* wurtzite AlN (P63mc), Pt on Al's site, net spin 2 μB at charge -1 and 1 μB at charge -2: DD-r2SCAN (remark: such values missed their lab check) reorganization energy in charge state -1, from the optimized geometry of charge state -2 0.91 eV, mean number of phonons emitted (Huang–Rhys factor) on relaxing in charge state -1 from the charge -2 geometry 45, effective phonon energy ħΩ in charge state -1, along the -1/-2 configuration coordinate 17 meV, reorganization energy in charge state -2, from the optimized geometry of charge state -1 0.79 eV, mean number of phonons emitted (Huang–Rhys factor) on relaxing in charge state -2 from the charge -1 geometry 37, effective phonon energy ħΩ in charge state -2, along the -1/-2 configuration coordinate 17 meV
* ZnO, tellurium dopant on an oxygen site, net spin 0 μB at charge +6 and 1 μB at charge +5: HISS (remark: the same atoms are lower as another defect; it has rearranged away from the named sites; one charge is never the lowest (negative U); an unsure charge correction; from an extrapolated curve; such values missed their lab check) reorganization energy in charge state +5, from the optimized geometry of charge state +6 2.37 eV
* 4H-SiC, interstitial fluorine atom paired with a carbon antisite on the silicon site, on the hexagonal site of Si, net spin 0 μB at charge +1 and 1 μB at charge 0: DFT (r2SCAN) (remark: one charge is never the lowest (negative U); such values missed their lab check) reorganization energy in charge state +1, from the optimized geometry of charge state 0 0.54 eV, mean number of phonons emitted (Huang–Rhys factor) on relaxing in charge state +1 from the charge 0 geometry 9.1, effective phonon energy ħΩ in charge state +1, along the +1/0 configuration coordinate 54 meV, reorganization energy in charge state 0, from the optimized geometry of charge state +1 0.57 eV, mean number of phonons emitted (Huang–Rhys factor) on relaxing in charge state 0 from the charge +1 geometry 8.4, effective phonon energy ħΩ in charge state 0, along the +1/0 configuration coordinate 63 meV
* bixbyite In2O3, silver dopant on an indium site, on the In site with 6 O neighbours at a mean 2.19 Å, net spin 1 μB at charge +1 and 0 μB at charge 0, in a metastable form at charge +1: HISS (remark: such values missed their lab check) reorganization energy in charge state +1, from the optimized geometry of charge state 0 0.90 eV, mean number of phonons emitted (Huang–Rhys factor) on relaxing in charge state +1 from the charge 0 geometry 28, effective phonon energy ħΩ in charge state +1, along the +1/0 configuration coordinate 28 meV, reorganization energy in charge state 0, from the optimized geometry of charge state +1 1.06 eV, mean number of phonons emitted (Huang–Rhys factor) on relaxing in charge state 0 from the charge +1 geometry 30, effective phonon energy ħΩ in charge state 0, along the +1/0 configuration coordinate 32 meV